Calculated properties

Q: What does r2SCAN with a full core hole give for an O atom (neighbours In at 2.04 Å (which has 5 O), In at 2.08 Å (5 O), In at 2.20 Å (6 O)) in amorphous In-Zn oxide (In:Zn = 5:1) (defect-free, quenched sample 5, 1 eV broadening, energy scale calibrated to ZnO's measured peak) (remark: such values missed their lab check; a learned potential made the glass)?
A: The X-ray absorption peak energy Ep (O K edge, 5th of 5 peaks) is 547.0 eV.